First-principles data

Within DFT (r2SCAN), SrBiGaO5 (C2/c) (remark: elastically unstable) is found to have a theoretical density of 6.41 g/cm³.
Within r²SCAN+rVV10, C14H16O3 (P21/m) (remark: elastically unstable) is found to have a theoretical density of 1.36 g/cm³.
Au3InTiTe4 (P-43m) was studied in r²SCAN+rVV10 (remark: elastically unstable), where its theoretical density equals 7.54 g/cm³.
Within r²SCAN+rVV10, AlSbSe3 (Cmc21) (remark: elastically unstable) is found to have a theoretical density of 4.65 g/cm³.
Within DFT (r2SCAN), La3IrSi3 (C2/m) is found to have a theoretical density of 6.90 g/cm³.
Within DFT (r2SCAN), V4GeSiN2 (P-6m2) is found to have a theoretical density of 5.96 g/cm³.
Ca2IrGa7 (P-4m2) was studied in DFT (r2SCAN), where its theoretical density equals 6.69 g/cm³.
Nb2Ge (P4/nmm) was studied in DFT (r2SCAN) (remark: elastically unstable), where its theoretical density equals 8.32 g/cm³.
MgZn12Ga6 (R-3) was studied in DFT (r2SCAN) (remark: elastically unstable), where its theoretical density equals 6.87 g/cm³.
Within DFT (r2SCAN), Sc4TaIr5 (P4/mmm) (remark: elastically unstable) is found to have a theoretical density of 13.2 g/cm³.
SrCu2F11 (I4/mcm) was studied in DFT (r2SCAN), where its theoretical density equals 3.35 g/cm³.
VCoNiZn (P4mm) was studied in DFT (r2SCAN) (remark: elastically unstable), where its theoretical density equals 8.20 g/cm³.
Fe2V3P6O24Te (P1) was studied in r²SCAN+U, where its theoretical density equals 3.60 g/cm³.
Within DFT (r2SCAN), La2NiPt4Sb3 (P-4m2) is found to have a theoretical density of 11.4 g/cm³.
Within DFT (r2SCAN), Sr2Zn3Al4Ge (P-4m2) is found to have a theoretical density of 4.42 g/cm³.
Ti6Rh7Al16 (Fm-3m) was studied in DFT (r2SCAN), where its theoretical density equals 5.47 g/cm³.
Within r²SCAN+rVV10, C4H8Cl3MnN (Cmc21) is found to have a theoretical density of 1.94 g/cm³.
Within DFT (r2SCAN), Ni2RuPtAl4 (R-3m) (remark: elastically unstable) is found to have a theoretical density of 8.40 g/cm³.
Within r²SCAN+U, Ce4Mn4O11 (Pm) is found to have a theoretical density of 6.36 g/cm³.
Within DFT (r2SCAN), CaIn2Ga4 (Cmcm) is found to have a theoretical density of 5.83 g/cm³.
Measurements on MnSO4 (α, Cmcm) find a density of 3.46 g/cm³ (X-ray density, from lattice constants). MnSO4 (F-43m) was studied in r²SCAN+U, where its theoretical density equals 1.93 g/cm³.
Within DFT (r2SCAN), K3Nb3Si2O13 (P-62c) is found to have a theoretical density of 3.89 g/cm³.
Within r²SCAN+U, Sr2FeReO6 (C2/m) is found to have a theoretical density of 6.85 g/cm³.
Within DFT (r2SCAN), PrTiGe (P4/nmm) is found to have a theoretical density of 6.25 g/cm³.
C14H8ClCuN4 (P2/c) was studied in r²SCAN+rVV10, where its theoretical density equals 1.96 g/cm³.
PdRh5Se8 (F-43m) was studied in DFT (r2SCAN) (remark: elastically unstable), where its theoretical density equals 7.49 g/cm³.
Within DFT (r2SCAN), Rb2CuF6 (I4/mmm) is found to have a theoretical density of 3.86 g/cm³.
Within DFT (r2SCAN), Cu5Au2Ga (I4/mmm) (remark: elastically unstable) is found to have a theoretical density of 12.1 g/cm³.
Ag2CrF6 (P42/mnm) was studied in r²SCAN+U, where its theoretical density equals 5.01 g/cm³.
LaNb7O19 (P321) was studied in DFT (r2SCAN) (remark: elastically unstable), where its theoretical density equals 5.33 g/cm³.
PtAlTeO6 (P42nm) was studied in DFT (r2SCAN), where its theoretical density equals 7.55 g/cm³.
Within r²SCAN+rVV10, Na3Pb2NpSe6 (C2/m) is found to have a theoretical density of 6.24 g/cm³.